At the GFN1-xTB (tight binding) level, trigonal Ge$_3$C (space group P3m1) shows an elastic stiffness coefficient c$_{44}$ of 33.63 GPa.